DFT results

| Formula | Case | Method | Remark | Ga 2p3/2 binding energy (referenced to the vacuum level of the adsorbate-free surface, calibrated to one measured line) [eV] |
|---|---|---|---|---|
| clean β-Ga2O3(010) slab | surface Ga atom (bonded to H and 3 O; 0.2 Å below the adsorbate-free surface's top heavy atom) beside reacted SiHMe3 (split into C3H9Si (on O) and H (on Ga)), coverage 0.73 per nm² | PBEsol ΔSCF on r2SCAN+rVV10 geometries | its lab check passed, but had no case like this; the surface is metastable, as it has a lower form; its calibration, in a metal, may not carry over; other products may be lower | 1122.54 |